cubic gallium arsenide, interstitial H atom complexed with substitutional Mg on the Ga site, spin-1/2 center with charge -1, near-Cs symmetry / r²SCAN on HSE06 geometries (remark: this charge is never the stable one; not fully relaxed) / N↑ − N↓ summed over all As atoms 0.36 electrons / N↑ − N↓ summed over all Ga atoms 0.38 electrons / N↑ − N↓ summed over all H atoms 0.23 electrons / N↑ − N↓ summed over all Mg atoms 0.03 electrons
C (space group Fd-3m), As on C's site next to Mg on C's site, charge 0, spin 1/2, about C3v symmetry / PBEsol on HSE06 geometries / N↑ − N↓ summed over all As atoms 0.23 electrons / N↑ − N↓ summed over all C atoms 0.72 electrons / N↑ − N↓ summed over all Mg atoms 0.05 electrons